Calculated properties

Within HSE06, hexagonal PuAu$_5$ intermetallic (P6/mmm, #191) is found to have an average DOS within approximately ±0.2 eV of the Fermi level of 0.477 states/eV per atom, a spin polarization ratio near the Fermi energy of 35.05 % and a largest local magnetic moment (spin contribution) of 5.046 μB.
Within vdW-DF2, Hf5Cd4Al (P4/mmm) (+1.5% biaxial strain in the (001) plane) is found to have an average DOS within approximately ±0.2 eV of the Fermi level of 0.925 states/eV per atom.
Within r2SCAN, hexagonal titanium molybdenum nitride TiMoN$_2$ (P6$_3$/mmc, #194) ([1$\bar{1}$00]–[0001] shear strain: +1.5%) is found to have an average DOS within approximately ±0.2 eV of the Fermi level of 0.425 states/eV per atom, an energy difference ΔE with respect to the unstrained lattice of 1.539 meV atom⁻¹ and a shear stress component of 3.310 GPa.
Within AM05, cubic yttrium hafnium oxide Y$_3$HfO (Pm$\bar{3}$m, #221) is found to have an average DOS within approximately ±0.2 eV of the Fermi level of 1.151 states/eV per atom.
tetragonal copper nickel oxide CuNiO$_2$ (I4$_1$22, #98) (+1% isotropic strain within the (100) plane) was studied in HSE06, where its average DOS within approximately ±0.2 eV of the Fermi level equals 0.356 states/eV per atom, its energy difference ΔE with respect to the unstrained lattice equals 1.104 meV atom⁻¹ and its mean biaxial stress (tension positive) equals 2.029 GPa.
Within r2SCAN, orthorhombic lanthanum nickel oxide LaNiO$_3$ (Imma, #74) is found to have an average DOS within approximately ±0.2 eV of the Fermi level of 0.291 states/eV per atom and an energy relative to the R$\bar{3}$c phase of 0.050 meV atom⁻¹.
VTaCTe2 (P3m1) (on the lattice of VTaCSe2) was studied in rVV10, where its average DOS within approximately ±0.2 eV of the Fermi level equals 0.430 states/eV per atom.
tetragonal calcium zinc arsenide CaZn$_2$As$_2$ (P4/nmm, #129) was studied in r²SCAN+rVV10 (remark: doubtful), where its average DOS within approximately ±0.2 eV of the Fermi level equals 0.233 states/eV per atom.
SrFe2Se6 (P-31m) was studied in PBEsol (remark: doubtful: the cell's symmetry or starting geometry may have kept it from a lower structure), where its average DOS within approximately ±0.2 eV of the Fermi level equals 0.776 states/eV per atom, its spin polarization ratio near the Fermi energy equals 9.86 % and its largest local magnetic moment (spin contribution) equals 0.806 μB.
Ni3Si (Pm-3m) (+2% biaxial strain in the (110) plane, other dimensions held) was studied in MS-PBEl, where its average DOS within approximately ±0.2 eV of the Fermi level equals 0.584 states/eV per atom, its average v$_F$ equals 1.573 10⁵ m/s, its energy difference ΔE with respect to the unstrained lattice equals 14.21 meV atom⁻¹ and its mean biaxial stress (tension positive) equals 10.29 GPa.
Within LDA, Co3Ni7 (Amm2) (+2% uniaxial strain along [100]) is found to have an average DOS within approximately ±0.2 eV of the Fermi level of 1.312 states/eV per atom, a spin polarization ratio near the Fermi energy of -75.17 % and a largest local magnetic moment (spin contribution) of 1.611 μB.
Within r2SCAN, tetragonal francium palladium fluoride Fr$_2$PdF$_5$ (P4/mmm, #123) (+0.5% isotropic strain within the (001) plane) is found to have an average DOS within approximately ±0.2 eV of the Fermi level of 0.073 states/eV per atom, an energy difference ΔE with respect to the unstrained lattice of -0.124 meV atom⁻¹ and a mean biaxial stress (tension positive) of 0.182 GPa.
Within r2SCAN, orthorhombic indium copper oxide InCuO (Cmme, #67) (P = 5 GPa) is found to have an average DOS within approximately ±0.2 eV of the Fermi level of 0.136 states/eV per atom.
Within r2SCAN, Hf2PdSi2 (P4/mbm) is found to have an average DOS within approximately ±0.2 eV of the Fermi level of 0.317 states/eV per atom.
tetragonal TaAu$_5$ intermetallic (P4/mmm, #123) (uniaxial [100] strain of -1.5%) was studied in OFR2, where its average DOS within approximately ±0.2 eV of the Fermi level equals 0.454 states/eV per atom, its energy difference ΔE with respect to the unstrained lattice equals 1.150 meV atom⁻¹ and its stress along the uniaxial loading direction (positive for tension) equals -1.268 GPa.
Within HSE06, Mg2Pt2ZnIn (P-4m2) (at 4 GPa) is found to have an average DOS within approximately ±0.2 eV of the Fermi level of 0.322 states/eV per atom.
Within r2SCAN, monoclinic Ag$_5$Ni$_3$ intermetallic (P2/m, #10) is found to have an average DOS within approximately ±0.2 eV of the Fermi level of 0.682 states/eV per atom, a shear modulus (VRH average) of 37.27 GPa, an isotropic Young's modulus in the Voigt–Reuss–Hill (VRH) scheme of 102.2 GPa, a VRH Poisson's ratio of 0.371, a longitudinal sound velocity v$_l$ (polycrystalline) of 4.236 km/s and a transverse sound velocity v$_t$ of the polycrystalline aggregate of 1.917 km/s.
Within r2SCAN, rhombohedral ordered Si$_{0.5}$Ge$_{0.1}$Sn$_{0.4}$ (R3m, #160) (-0.5% isotropic strain within the (10$\bar{1}$0) plane) is found to have an average DOS within approximately ±0.2 eV of the Fermi level of 0.020 states/eV per atom, an energy difference ΔE with respect to the unstrained lattice of 0.633 meV atom⁻¹ and a mean biaxial stress (tension positive) of -0.727 GPa.
orthorhombic Ta$_2$AgCo$_3$Ni$_2$ intermetallic (Cmmm, #65) was studied in HSE12s, where its average DOS within approximately ±0.2 eV of the Fermi level equals 0.274 states/eV per atom.
Within MS1, tetragonal BaLa$_4$Y$_4$ intermetallic (I4/mmm, #139) is found to have an average DOS within approximately ±0.2 eV of the Fermi level of 1.410 states/eV per atom.
Co7CuN2 (P4/mmm) was studied in r2SCAN, where its average DOS within approximately ±0.2 eV of the Fermi level equals 0.659 states/eV per atom, its spin polarization ratio near the Fermi energy equals -66.88 % and its largest local magnetic moment (spin contribution) equals 2.090 μB.
Within PBEsol, tetragonal vanadium telluride V$_5$Te$_4$ (I4/m, #87) (P = 3 GPa) is found to have an average DOS within approximately ±0.2 eV of the Fermi level of 0.667 states/eV per atom, a spin polarization ratio near the Fermi energy of 1.10 % and a largest local magnetic moment (spin contribution) of 0.065 μB.
Within r²SCAN+rVV10, CrMo3C2N2 (P3m1) is found to have an average DOS within approximately ±0.2 eV of the Fermi level of 0.367 states/eV per atom.
Within r2SCAN, rhombohedral LaAg$_4$Al$_3$ intermetallic (R$\bar{3}$m, #166) (constrained to the LaPd$_4$Al$_3$ lattice) is found to have an average DOS within approximately ±0.2 eV of the Fermi level of 0.364 states/eV per atom.